MnCr2O4 (Pnma, No. 62); DFT-HSE06; maximum magnitude of the atomic-sphere moment μ(Mn): 4.30 μB; maximum magnitude of the atomic-sphere moment μ(Cr): 2.43 μB